Calculated properties

Compound; Symmetry; Method; Average energy of the filled Rh d states [eV]
Ti2VRh3As3 (titanium vanadium rhodium arsenide); No. 44; DFT (r2SCAN); -3.76